First-principles data

Calculations on MgCdAs4 (F222) with HSE06 (remark: doubtful: it includes the strain energy of another functional's geometry) yield a mixing energy relative to CdAs₂ and MgAs₂ in the I4122 structure of 0.272 meV/atom.
With MACE-MPA-0 (machine-learned potential), we obtain for Ga1 Ni1 Y2 (P4/mmm, No. 123) a bulk modulus of 69 GPa.
Calculations on Hf2 Nb2 Zn1 (I4/mmm, No. 139) with PBEsol yield a calculated bandgap energy of 0.0 eV.
Calculations on Hf1 N3 Nb1 Ti1 (I4mm, No. 107) (pressure: 3 GPa) with r²SCAN yield a mean atomic volume of 11 Å^3/atom.
With r2SCAN+D3(BJ), we obtain for Ag1 C2 Cu1 F6 O6 S2 (R3, No. 146) (remark: doubtful: two programs disagree under rVV10) a unit cell dimension c of 32.36 Å.
Calculations on Cd3 Hg1 Mg2 Te6 (P3m1, No. 156) with PET-OMat-S (machine-learned potential) yield a single-crystal elastic constant C44 of 10.85 GPa, a νH of 0.338, a longitudinal wave speed cL in a polycrystal of 3.132 km s⁻¹, an isotropic aggregate VS of 1.548 km s⁻¹ and a θD^el of 156.9 K.
Calculations on B2 CoGa (under uniaxial strain of -1% in the [001] direction) with LAK (remark: doubtful: the average over energy may be far from the value at the Fermi level itself, and can even change the other way) yield a mean density of states in a window of roughly ±0.2 eV centred on EF of 0.586 states/eV per atom and a mean carrier speed at the Fermi energy of 2.432 10⁵ m/s.
Calculations on Co₂N (dicobalt nitride) (Pnnm, No. 58) (+5.4% shear deformation between [010] and [100]) with r²SCAN (remark: without LO-TO splitting) yield a top zone-centre optical mode of 700 1/cm.